Simulation summary

Formula  Space group  Case  experimental value  Method  Result
zirconia (ZrO₂)  #137  uniaxial strain ε = +1% along [110]  ZrO2 (tetragonal, P42/nmc): smallest direct gap = 5.87 eV (film, nanostructure, 5 nm layers in Al2O3 nanolaminate, Al2O3 absorption subtracted, optical transmission and reflection)  GW (G0W0 from PBE)  calculated smallest direct gap 5.568 eV
O₆Si₂Ti  #21  -  -  PBEsol  energy of formation -2.92 eV/atom
O₄Rb₄Sn  #2  uniaxial strain ε = +2% along [100]  -  PBE  mean electron mass 0.40 m_e
STe₂Zn₃  #139  -  -  PET-OMAD-S (machine-learned potential)  energy of formation -0.25 eV/atom
AlGaInO₆Y  #146  (0001) biaxial strain, ε = +0.5%  -  PBEsol  calculated smallest direct gap 2.811 eV
GaSb  P4/mmm  -  -  r2SCAN  volume 25.3 Å³/atom
Sc2Se2Te  -  sheet, +1.2% biaxial strain in its plane  -  PBE+SOC  ionization energy 5.48 eV
CaCl2-type calcium bromide  -  (100) biaxial strain, ε = +1.2%  -  vdW-DF-cx  lowest optical phonon at the zone centre (negative if imaginary) 47.29 cm⁻¹